compound; symmetry; system; theory; remark; result
gas-phase dissociative ionization e⁻ + Ru(dmae)2 → Ru(dmae)⁺ + dmae + 2 e⁻; -; dmae: 2-dimethylaminoethoxo; B2GP-PLYP-D3(BJ)//ωB97X-D3(BJ); "not checked against measurements; a ground state's spin is unsure"; thermochemical threshold energy at 0 K 10.99 eV
Y3Cu4Sn4; Immm, #71; r2SCAN-optimized geometry with lattice parameters a < b < c; r²SCAN with spin–orbit coupling + Boltzmann transport with a constant relaxation time; "the same calculation in r2SCAN missed its lab check on Hall coefficients for a constant mean free path; so anisotropic that a polycrystal's value can lie far from the mean"; "ordinary weak-field Hall coefficient at 295 K (negative if electron-like) (field along a) 5.80 ×10⁻¹⁰ m³/C; ordinary weak-field Hall coefficient at 295 K (negative if electron-like) (field along b) 1.20 ×10⁻¹⁰ m³/C; ordinary weak-field Hall coefficient at 295 K (negative if electron-like) (field along c) 12.7 ×10⁻¹⁰ m³/C; ordinary weak-field Hall coefficient at 295 K (negative if electron-like) (averaged over directions) 6.57 ×10⁻¹⁰ m³/C"
Ta2N; P-3m1, #164; random substitution of nitrogen by boron, 12.1 defects per 100 lattice sites, i.e. 36% of the N sublattice; DFT-PBEsol; -; "density 15.3 g/cm³; volume change from the perfect crystal with as many sites (uncertain by 0.5 points or more) 2.8 %"
4H-SiC; -; vacancy on the Si sublattice (VSi), 4H polytype, charge -3, spin 1/2, on the quasi-cubic site of Si, about Cs symmetry, nucleus: C with 4 Si at 1.87 to 1.91 Å, 3.15 Å from the atom with the most spin; r²SCAN on HSE06 geometries; -; net spin on the atom (in its Voronoi cell) 0.019 electrons
orthorhombic Sb2Se3; -; Zn on the Sb site (ZnSb), Wyckoff position 4c, coordinated by 6 Se at an average distance of 2.95 Å; r²SCAN+rVV10; -; "distance from the Zn atom to its nearest neighbour, Se (charge +1) 2.40 Å; displacement of the Zn atom from the lattice site (charge +1) 0.81 Å; distance from the Zn atom to its nearest neighbour, Se (charge -1) 2.46 Å; displacement of the Zn atom from the lattice site (charge -1) 0.86 Å"
polar Pca2₁ HfO2 containing Ba on 6.25% of cation sites together with compensating O-site vacancies on 3.12% of O sites; -; cell and ions relaxed to zero stress, single Hf30Ba2O62 SQS cell, single-domain state, 1 along the long axis, 3 along P measured from the fluorite phase; hybrid DFT (HSE06); not checked against measurements; "piezoelectric constant e33 -1.40 C/m²; piezoelectric constant e31 -1.94 C/m²; piezoelectric constant e32 -1.86 C/m²; piezoelectric constant e15 -0.53 C/m²; piezoelectric constant e24 0.31 C/m²"
a-Al2O3 with an OH site density of 7.2 sites/nm²; -; full inhibitor layer of (tert-butyl)(dimethylamino)dimethylsilane (bound by SiMe2(tBu)(NMe2) + H* → SiC6H15* + C2H7N), A = 1.11 nm², θ = 1.8 molecules nm⁻²; r²SCAN+rVV10; "one patch of a glass that a learned potential made; the slab has a lower form; this layer may not form"; "diameter of the widest opening once the most weakly held molecule is removed 7.0 Å; fraction of the surface covered by the molecules' van der Waals spheres 0.76; diameter of the widest opening 3.3 Å; mean height of the molecules' top atoms above the surface 4.1 Å"
surface reaction CH3CHC_ads → CH2CHC_ads + H_ads on Al3Sc(111), Al/Sc termination; -; -; harmonic transition-state theory on r²SCAN+rVV10//rev-vdW-DF2; the same calculation in rev-vdW-DF2 missed its lab check on barriers; "log10 of the forward rate constant in s⁻¹ (200 °C) 5.2; log10 of the forward rate constant in s⁻¹ (300 °C) 6.4; log10 of the forward rate constant in s⁻¹ (400 °C) 7.2; log10 of the backward rate constant in s⁻¹ (300 °C, per site at unit coverages) 8.2"